Simulation summary

Crystal; Space group; Case; Theory; Remark; Formation energy [eV per atom]
trigonal Cd3Se2Te; P3m1, #156; -; PBEsol; -; -0.5
Sn3S2Se4; Cm; -; LDA; doubtful: it includes the strain energy of another functional's geometry; -0.4
KLi2AuO2; P1; -; MACE-MPA-0 (machine-learned potential); -; -1.3
monoclinic titanium palladium nickel germanide (TiPdNi2Ge4); Pm, #6; -; PBE; -; -0.2
orthorhombic tantalum tungsten nitride (TaWN2); Pmm2, #25; Pmm2 chemical order, 17% hetero-pairs; r²SCAN; doubtful: it includes the strain energy of another functional's geometry; -0.8
cubic Mo-Co compound MoCo2; Fd-3m, #227; -; LDA; doubtful: it includes the strain energy of another functional's geometry; 0.0
hexagonal cerium yttrium iridium boride (CeYIr6B4); P6/mmm, #191; -; PBE; doubtful: it includes the strain energy of another functional's geometry; -0.7
hexagonal platinum boride (PtB); P6_3/mmc, #194; -; r²SCAN; -; 0.2